First-principles data

compound, symmetry, system, method, result
Mg3Zn2Se5, I4/mmm, at 20 GPa, GGA-PBE, a-axis length 3.606 Å; c lattice constant 25.51 Å; density 5.991 g/cm3; average nearest-neighbor distance 2.527 Å; avg. NN distance at the Se site (6 neighbors) 2.550 Å
ZrS2, P-3m1, -, GW (G0W0 from PBE), calculated lowest direct band-gap energy E_dir 2.365 eV